{"compound": "WTa2Pt", "space_group": "P4/mmm", "method": "PET-OMAD-S (machine-learned potential)", "elastic constant C44 [GPa]": 105.7, "Poisson's ratio (Hill average)": 0.362, "longitudinal speed of sound in a polycrystal [km/s]": 4.318, "transverse speed of sound in a polycrystal [km/s]": 2.006, "elastic Debye temperature [K]": 264.6}
{"compound": "CaAgAsS₄", "space_group": "I4̄", "method": "MACE-MPA-0 (machine-learned potential)", "elastic constant C44 [GPa]": 2.56, "Poisson's ratio (Hill average)": 0.384, "longitudinal speed of sound in a polycrystal [km/s]": 2.997, "transverse speed of sound in a polycrystal [km/s]": 1.301, "elastic Debye temperature [K]": 147.3}
{"compound": "MoHf₂Ta₂P₅", "space_group": "P6̄m2", "method": "PET-OMat-S (machine-learned potential)", "elastic constant C44 [GPa]": 145.3, "Poisson's ratio (Hill average)": 0.252, "longitudinal speed of sound in a polycrystal [km/s]": 5.566, "transverse speed of sound in a polycrystal [km/s]": 3.203, "elastic Debye temperature [K]": 416.5}
{"compound": "Zn₂ZrTi", "space_group": "P4/mmm", "method": "HSE06 hybrid DFT", "elastic constant C44 [GPa]": 95.74, "Poisson's ratio (Hill average)": 0.284}
{"compound": "InCu₃Au₂", "space_group": "P6̄2m", "method": "PET-MAD-S 1.6 (machine-learned potential)", "elastic constant C44 [GPa]": 42.17, "Poisson's ratio (Hill average)": 0.384, "longitudinal speed of sound in a polycrystal [km/s]": 3.554, "transverse speed of sound in a polycrystal [km/s]": 1.542, "elastic Debye temperature [K]": 208.6}
{"compound": "InYTe₂", "space_group": "R3̄m", "method": "DFT (PBEsol)", "elastic constant C44 [GPa]": 33.94, "Poisson's ratio (Hill average)": 0.224, "longitudinal speed of sound in a polycrystal [km/s]": 3.261, "transverse speed of sound in a polycrystal [km/s]": 1.944, "elastic Debye temperature [K]": 202.1}
{"compound": "CaPS3", "space_group": "R-3", "method": "PET-OMAD-S+D3(BJ) (machine-learned potential)", "elastic constant C44 [GPa]": 11.90, "Poisson's ratio (Hill average)": 0.284}
{"compound": "PbHgAg₂Te₄", "space_group": "I4̄2m", "method": "PET-OMat-S (machine-learned potential)", "elastic constant C44 [GPa]": 14.78, "Poisson's ratio (Hill average)": 0.371, "longitudinal speed of sound in a polycrystal [km/s]": 2.708, "transverse speed of sound in a polycrystal [km/s]": 1.226, "elastic Debye temperature [K]": 124.8}
{"compound": "MgZrAuPd", "space_group": "F-43m", "method": "DFT (PBEsol)", "elastic constant C44 [GPa]": 44.79, "Poisson's ratio (Hill average)": 0.382, "longitudinal speed of sound in a polycrystal [km/s]": 4.262, "transverse speed of sound in a polycrystal [km/s]": 1.865, "elastic Debye temperature [K]": 240.8}
{"compound": "In₄PAsSb₂", "space_group": "P4̄m2", "method": "DFT-LDA", "elastic constant C44 [GPa]": 31.56, "Poisson's ratio (Hill average)": 0.304, "Vickers hardness (empirical estimate) [GPa]": 3.689, "longitudinal speed of sound in a polycrystal [km/s]": 3.928, "transverse speed of sound in a polycrystal [km/s]": 2.086, "elastic Debye temperature [K]": 223.6}
{"compound": "TiTaNbAl", "space_group": "F-43m", "method": "DFT-LDA", "elastic constant C44 [GPa]": 66.36, "Poisson's ratio (Hill average)": 0.371, "longitudinal speed of sound in a polycrystal [km/s]": 5.125, "transverse speed of sound in a polycrystal [km/s]": 2.318, "elastic Debye temperature [K]": 307.0}
{"compound": "BSiPN4", "space_group": "R3", "method": "PET-OMat-S (machine-learned potential)", "elastic constant C44 [GPa]": 43.96, "Poisson's ratio (Hill average)": 0.301, "longitudinal speed of sound in a polycrystal [km/s]": 11.51, "transverse speed of sound in a polycrystal [km/s]": 6.143, "elastic Debye temperature [K]": 893.8}